Simulation summary

At the r2SCAN, quasi-harmonic to first order level, TlPd [#194] shows a r2SCAN-calculated average linear thermal expansivity at room temperature of 15.5 ppm/K, a r²SCAN mean coefficient of linear thermal expansion (CLTE) between 300 and 1000 K of 15.7 ppm/K, a mode-averaged Grüneisen parameter at room temperature calculated with the r²SCAN functional of 2.04 and an isochoric temperature derivative of pressure at room temperature from r2SCAN of 3.85 MPa/K.
According to r2SCAN, quasi-harmonic to first order, Ga₄Ni₈HfMg₃ [#47] has a r2SCAN-calculated average linear thermal expansivity at room temperature of 14.9 ppm/K, a r²SCAN mean coefficient of linear thermal expansion (CLTE) between 300 and 1000 K of 15.7 ppm/K, a mode-averaged Grüneisen parameter at room temperature calculated with the r²SCAN functional of 2.06 and an isochoric temperature derivative of pressure at room temperature from r2SCAN of 6.25 MPa/K.
According to r2SCAN, quasi-harmonic to first order, Ir₆La₄O₁₉ [#197] has a r2SCAN-calculated average linear thermal expansivity at room temperature of 7.9 ppm/K, a r²SCAN mean coefficient of linear thermal expansion (CLTE) between 300 and 1000 K of 8.7 ppm/K, a mode-averaged Grüneisen parameter at room temperature calculated with the r²SCAN functional of 1.24 and an isochoric temperature derivative of pressure at room temperature from r2SCAN of 3.12 MPa/K.
At the r2SCAN, quasi-harmonic to first order level, MnGeO₄ [#65] shows a r2SCAN-calculated average linear thermal expansivity at room temperature of 5.3 ppm/K, a r²SCAN mean coefficient of linear thermal expansion (CLTE) between 300 and 1000 K of 7.0 ppm/K, a mode-averaged Grüneisen parameter at room temperature calculated with the r²SCAN functional of 1.27 and an isochoric temperature derivative of pressure at room temperature from r2SCAN of 3.85 MPa/K.
According to r2SCAN, quasi-harmonic to first order, CoYC₂ [#38] has a r2SCAN-calculated average linear thermal expansivity at room temperature of 7.4 ppm/K, a r²SCAN mean coefficient of linear thermal expansion (CLTE) between 300 and 1000 K of 8.8 ppm/K, a mode-averaged Grüneisen parameter at room temperature calculated with the r²SCAN functional of 1.42 and an isochoric temperature derivative of pressure at room temperature from r2SCAN of 3.64 MPa/K.
According to r2SCAN, quasi-harmonic to first order, HfPt₂O₆ [#162] has a r2SCAN-calculated average linear thermal expansivity at room temperature of 3.8 ppm/K, a r²SCAN mean coefficient of linear thermal expansion (CLTE) between 300 and 1000 K of 5.1 ppm/K, a mode-averaged Grüneisen parameter at room temperature calculated with the r²SCAN functional of 0.94 and an isochoric temperature derivative of pressure at room temperature from r2SCAN of 2.47 MPa/K.
At the r2SCAN, quasi-harmonic to first order level, Dy3Au3Sb4 [I-43d] shows a r2SCAN-calculated average linear thermal expansivity at room temperature of 13.5 ppm/K, a r²SCAN mean coefficient of linear thermal expansion (CLTE) between 300 and 1000 K of 13.7 ppm/K, a mode-averaged Grüneisen parameter at room temperature calculated with the r²SCAN functional of 2.11 and an isochoric temperature derivative of pressure at room temperature from r2SCAN of 3.54 MPa/K.
According to r2SCAN, quasi-harmonic to first order, CePbN [#129] has a r2SCAN-calculated average linear thermal expansivity at room temperature of 16.2 ppm/K, a r²SCAN mean coefficient of linear thermal expansion (CLTE) between 300 and 1000 K of 17.8 ppm/K, a mode-averaged Grüneisen parameter at room temperature calculated with the r²SCAN functional of 1.59 and an isochoric temperature derivative of pressure at room temperature from r2SCAN of 2.64 MPa/K.
According to r2SCAN+rVV10, quasi-harmonic to first order, Li2C2 [Immm] has a r2SCAN-calculated average linear thermal expansivity at room temperature of 27.3 ppm/K, a mode-averaged Grüneisen parameter at room temperature calculated with the r²SCAN functional of 1.24 and an isochoric temperature derivative of pressure at room temperature from r2SCAN of 3.27 MPa/K.
According to r2SCAN, quasi-harmonic to first order, Al₁₆Sb₁₅Te [#217] has a r2SCAN-calculated average linear thermal expansivity at room temperature of 5.4 ppm/K, a r²SCAN mean coefficient of linear thermal expansion (CLTE) between 300 and 1000 K of 6.2 ppm/K, a mode-averaged Grüneisen parameter at room temperature calculated with the r²SCAN functional of 0.65 and an isochoric temperature derivative of pressure at room temperature from r2SCAN of 0.84 MPa/K.
At the r2SCAN, quasi-harmonic to first order level, NbO₂ (niobium(IV) oxide) [#14] shows a r2SCAN-calculated average linear thermal expansivity at room temperature of 3.5 ppm/K, a r²SCAN mean coefficient of linear thermal expansion (CLTE) between 300 and 1000 K of 4.6 ppm/K, a mode-averaged Grüneisen parameter at room temperature calculated with the r²SCAN functional of 0.86 and an isochoric temperature derivative of pressure at room temperature from r2SCAN of 2.32 MPa/K. Experiment gives NbO2 (tetragonal, I41/a) a Grüneisen parameter of 1.239 (298 K, Hill average from single-crystal constants, ultrasonic pulse).
At the r2SCAN, quasi-harmonic to first order level, MnNiAl2 [I4/mmm] shows a r2SCAN-calculated average linear thermal expansivity at room temperature of 16.2 ppm/K, a r²SCAN mean coefficient of linear thermal expansion (CLTE) between 300 and 1000 K of 17.5 ppm/K, a mode-averaged Grüneisen parameter at room temperature calculated with the r²SCAN functional of 1.94 and an isochoric temperature derivative of pressure at room temperature from r2SCAN of 5.67 MPa/K.
According to r2SCAN+rVV10, quasi-harmonic to first order, Al2GeTe [I-42d] has a r2SCAN-calculated average linear thermal expansivity at room temperature of 5.9 ppm/K, a r²SCAN mean coefficient of linear thermal expansion (CLTE) between 300 and 1000 K of 6.7 ppm/K, a mode-averaged Grüneisen parameter at room temperature calculated with the r²SCAN functional of 0.71, an isochoric temperature derivative of pressure at room temperature from r2SCAN of 1.01 MPa/K, an α_a (300 K, r2SCAN) of 6.5 ppm/K and an α_b (300 K, r2SCAN) of 6.5 ppm/K.
According to r2SCAN, quasi-harmonic to first order, thiospinel Sc₂MnS₄ has a r2SCAN-calculated average linear thermal expansivity at room temperature of 7.6 ppm/K, a r²SCAN mean coefficient of linear thermal expansion (CLTE) between 300 and 1000 K of 8.3 ppm/K, a mode-averaged Grüneisen parameter at room temperature calculated with the r²SCAN functional of 0.98 and an isochoric temperature derivative of pressure at room temperature from r2SCAN of 1.71 MPa/K.
At the r2SCAN, quasi-harmonic to first order level, CoMnB₂ [#31] shows a r2SCAN-calculated average linear thermal expansivity at room temperature of 8.6 ppm/K, a r²SCAN mean coefficient of linear thermal expansion (CLTE) between 300 and 1000 K of 10.6 ppm/K, a mode-averaged Grüneisen parameter at room temperature calculated with the r²SCAN functional of 1.65 and an isochoric temperature derivative of pressure at room temperature from r2SCAN of 6.22 MPa/K.
At the r2SCAN, quasi-harmonic to first order level, Pd₅Ru₇As₃₆ [#147] shows a r2SCAN-calculated average linear thermal expansivity at room temperature of 7.7 ppm/K, a r²SCAN mean coefficient of linear thermal expansion (CLTE) between 300 and 1000 K of 8.2 ppm/K, a mode-averaged Grüneisen parameter at room temperature calculated with the r²SCAN functional of 1.38 and an isochoric temperature derivative of pressure at room temperature from r2SCAN of 2.73 MPa/K.
At the r2SCAN, quasi-harmonic to first order level, zircon-type scandium orthoarsenate shows a r2SCAN-calculated average linear thermal expansivity at room temperature of 4.9 ppm/K, a r²SCAN mean coefficient of linear thermal expansion (CLTE) between 300 and 1000 K of 6.2 ppm/K, a mode-averaged Grüneisen parameter at room temperature calculated with the r²SCAN functional of 0.87 and an isochoric temperature derivative of pressure at room temperature from r2SCAN of 2.25 MPa/K.
According to r2SCAN, quasi-harmonic to first order, BeMoO₄ (beryllium molybdate) [#152] has a r2SCAN-calculated average linear thermal expansivity at room temperature of 16.5 ppm/K, a r²SCAN mean coefficient of linear thermal expansion (CLTE) between 300 and 1000 K of 19.1 ppm/K, a mode-averaged Grüneisen parameter at room temperature calculated with the r²SCAN functional of 0.39 and an isochoric temperature derivative of pressure at room temperature from r2SCAN of 0.74 MPa/K.
According to r2SCAN, quasi-harmonic to first order, CaZr(BO₃)₂ (calcium zirconium borate) [#148] has a r2SCAN-calculated average linear thermal expansivity at room temperature of 5.8 ppm/K, a r²SCAN mean coefficient of linear thermal expansion (CLTE) between 300 and 1000 K of 7.1 ppm/K, a mode-averaged Grüneisen parameter at room temperature calculated with the r²SCAN functional of 0.84 and an isochoric temperature derivative of pressure at room temperature from r2SCAN of 1.97 MPa/K.
At the r2SCAN, quasi-harmonic to first order level, BaCeO₃ (barium cerium oxide) [#62] shows a r2SCAN-calculated average linear thermal expansivity at room temperature of 9.1 ppm/K, a r²SCAN mean coefficient of linear thermal expansion (CLTE) between 300 and 1000 K of 9.8 ppm/K, a mode-averaged Grüneisen parameter at room temperature calculated with the r²SCAN functional of 1.50, an isochoric temperature derivative of pressure at room temperature from r2SCAN of 3.20 MPa/K, an α_a (300 K, r2SCAN) of 5.9 ppm/K and an α_b (300 K, r2SCAN) of 11.4 ppm/K. In the lab, it shows a linear thermal expansion coefficient of 11.2 10⁻⁶/K (298 to 1000 K).
According to r2SCAN, quasi-harmonic to first order, garnet-type Fe₂Li₃Na₃F₁₂ has a r2SCAN-calculated average linear thermal expansivity at room temperature of 29.0 ppm/K, a mode-averaged Grüneisen parameter at room temperature calculated with the r²SCAN functional of 1.31 and an isochoric temperature derivative of pressure at room temperature from r2SCAN of 3.85 MPa/K.
At the r2SCAN, quasi-harmonic to first order level, ThOs2P2 [Pnma] shows a r2SCAN-calculated average linear thermal expansivity at room temperature of 6.7 ppm/K, a r²SCAN mean coefficient of linear thermal expansion (CLTE) between 300 and 1000 K of 7.2 ppm/K, a mode-averaged Grüneisen parameter at room temperature calculated with the r²SCAN functional of 1.96 and an isochoric temperature derivative of pressure at room temperature from r2SCAN of 4.37 MPa/K.
According to r2SCAN, quasi-harmonic to first order, BeSiO₃ [#72] has a r2SCAN-calculated average linear thermal expansivity at room temperature of 3.6 ppm/K, a r²SCAN mean coefficient of linear thermal expansion (CLTE) between 300 and 1000 K of 5.9 ppm/K, a mode-averaged Grüneisen parameter at room temperature calculated with the r²SCAN functional of 0.42 and an isochoric temperature derivative of pressure at room temperature from r2SCAN of 0.94 MPa/K.
At the r2SCAN, quasi-harmonic to first order level, MgAl₂S₄ (magnesium thioaluminate) [#63] shows a r2SCAN-calculated average linear thermal expansivity at room temperature of 7.2 ppm/K, a r²SCAN mean coefficient of linear thermal expansion (CLTE) between 300 and 1000 K of 8.2 ppm/K, a mode-averaged Grüneisen parameter at room temperature calculated with the r²SCAN functional of 0.42 and an isochoric temperature derivative of pressure at room temperature from r2SCAN of 0.64 MPa/K.